First-principles data

Crystal; Space group; Case; Functional; Remark; A_iso(¹³C) [MHz]; Dipolar ¹³C hyperfine coupling constant T (A∥ = a_iso + 2T) [MHz]
C; Fd-3m; substitutional Ga impurity, charge 0, spin 1/2, about C3v symmetry, nucleus: C with 4 C at 1.49 to 1.56 Å, 1.49 Å from the atom with the most spin, mean of 3 alike; r2SCAN on HSE06 geometries; in a test radical the isotropic part was over 25% off the all-electron value; -9.41; 2.81
4H-SiC; -; Pd replacing Si, 4H polytype, charge -2, spin 1, on the hexagonal site of Si, about C3v symmetry, nucleus: C with 4 Si at 1.87 to 1.91 Å, 4.8 Å from the atom with the most spin, mean of 3 alike; r2SCAN on HSE06 geometries; "the ground state is unsure; in a test radical the isotropic part was over 25% off the all-electron value"; 2.83; 0.61